DFT results

compound, symmetry, functional, result
FeHf2Si2, Immm, SevenNet-0 (machine-learned potential), formation enthalpy -0.8 eV/atom
NaCu2LaAs2, P-3m1, PET-OMAD-S (machine-learned potential), cell volume per atom 20 Å^3/atom